ZrTi2N3 [Immm] by r²SCAN (remark: doubtful: it includes the strain energy of another functional's geometry) -> formation energy from the elements -1.92 eV atom⁻¹
TlSe-type TlInTe₂ by MACE-MPA-0 (machine-learned potential) -> formation energy from the elements -0.40 eV atom⁻¹
Cs2O [R-3m] by GGA-PBE -> formation energy from the elements -1.00 eV atom⁻¹ [experiment: formation enthalpy -82.1 kcal/mol (298 K)]
ZrSnO₄ [I4₁/amd] by GGA-PBEsol -> formation energy from the elements -2.42 eV atom⁻¹
MnFeCo₆Si₈ [R3] by GGA-PBEsol -> formation energy from the elements -0.68 eV atom⁻¹
AlBN₂ [P3m1] by r²SCAN -> formation energy from the elements -1.10 eV atom⁻¹
FeBiSbTe₄ [R3m] by rev-vdW-DF2 -> formation energy from the elements 0.00 eV atom⁻¹
SnGeS₃ [P2₁/c] by optB88-vdW (remark: doubtful: it includes the strain energy of another functional's geometry) -> formation energy from the elements -0.53 eV atom⁻¹
SnGeSTe [Cm] by r²SCAN (remark: doubtful: it includes the strain energy of another functional's geometry) -> formation energy from the elements -0.20 eV atom⁻¹
Ag₄BrClI₂ [I4mm] by PBE+D3(BJ) -> formation energy from the elements -0.40 eV atom⁻¹
2H-ZnSe by GGA-PBE -> formation energy from the elements -0.71 eV atom⁻¹ [experiment: ZnSe (α, F-43m): formation enthalpy -164.5 kJ/mol (298.15 K, vapour pressure)]
In₄Ga₂As₂PSb₃ [C2] by rSCAN (remark: doubtful: it includes the strain energy of another functional's geometry) -> formation energy from the elements -0.29 eV atom⁻¹